* GaAs (gallium arsenide) in #216, As_Ga at the Ga core of the 30° Shockley partial dislocation, Burgers vector 1/6⟨112⟩, line along ⟨110⟩, glide plane (111), core structure: glide set, with its core atoms paired along the line, one defect per 16.0 Å of line: HSE06 on r2SCAN geometries (remark: the same calculation in r2SCAN missed its lab check in Si; includes the potential of a charged line, which depends on the cell) segregation energy from the bulk (charge state +1) to the dislocation core (charge state +2), Fermi level at mid-gap, sign chosen so that positive means attraction 1.51 eV, segregation energy to the dislocation for charge state +2, sign chosen so that positive means attraction 1.69 eV, segregation energy to the dislocation for charge state +1, sign chosen so that positive means attraction 1.29 eV